Compound; Space group; System; Method; Remark; Result
LaRh6Sn4; P-6m2, no. 187; -; DFT-r2SCAN; -; D(E) averaged from about 0.4 eV below to about 0.4 eV above EF 0.456 states/eV per atom
fcc metallic silver; -; rhenium at a substitutional site, 1 in 27; DFT-r2SCAN; doubtful; ΔE_sub 3.4 eV